DFT results

Calculations on F on O's site next to a vacancy of O in monoclinic HfO2 in P21/c (on the O site with 3 Hf neighbours at a mean 2.08 Å and the O site with 3 Hf neighbours at a mean 2.08 Å, net spin 1 μB at charge +2 and 0 μB at charge +1, in a metastable form at charge +1) with r²SCAN (remark: the pair isn't bound at some charges; the host also self-traps holes; such barriers missed their lab check, and real ones can be far lower) yield a classical activation energy for hole capture at charge +1, from the CC diagram of 1.18 eV and a Marcus barrier height for hole trapping at the defect with charge +1 of 1.25 eV.